DFT results

We ran the RPA on formation and cohesion (on r²SCAN's orbitals) on tetragonal Li6Si2O7 (P-421m) and found that its RPA atomization energy per atom is 4.98 eV/atom and its RPA formation energy is -2.66 eV/atom.
We ran the RPA on formation and cohesion (on r²SCAN's orbitals) on tetragonal Ba2Zn (I4/mmm) and found that its RPA atomization energy per atom is 1.71 eV/atom and its RPA formation energy is -0.14 eV/atom.
We ran the RPA on formation and cohesion (on r²SCAN's orbitals) on monoclinic LiCa2Ge2 (C2/m) and found that its RPA atomization energy per atom is 3.01 eV/atom and its RPA formation energy is -0.56 eV/atom.
We ran the RPA on formation and cohesion (on r²SCAN's orbitals) on Pd5TlSe (P4/mmm) and found that its RPA atomization energy per atom is 3.49 eV/atom and its RPA formation energy is -0.28 eV/atom.